Simulation summary

| Formula | System | Theory | Remark | CTL (+3/+2) relative to the m-HfO2 VBM [eV] |
|---|---|---|---|---|
| O vacancy with added N near the interface of monoclinic HfO2(001) on amorphous SiO2 | m-HfO2 side of interface 1, defect-interface separation 0.2 Å | r²SCAN | one site in one model; a lower electronic state wasn't relaxed; includes a wider rearrangement of the stack; the same calculation in HSE06 missed its lab check | 0.57 |